Computed values

## Bi₄Au₃AgSr₄ (Cm)
HSE06 results
remark: doubtful: it includes the strain energy of another functional's geometry
mixing energy relative to SrAuBi and SrAgBi in the P63mc structure: 2.297 meV atom⁻¹